{"formula": "WC", "sg": "P-6m2", "case": "free-standing 0.71 nm thick (0001) film, 5 atomic layers, both faces W-terminated, with 6.8 Cl atoms/nm² adsorbed in an ordered layer on the top face", "xc": "r²SCAN", "density of states at the Fermi energy per conductor atom [states/(eV atom)]": 0.484}
{"formula": "cubic Rh", "sg": "Fm-3m", "case": "randomly placed Nb atoms on Rh sites, defect-to-lattice-site ratio 5.8:100", "xc": "r2SCAN on PBEsol geometries", "Fermi-level DOS per atom [states/(eV atom)]": 1.1}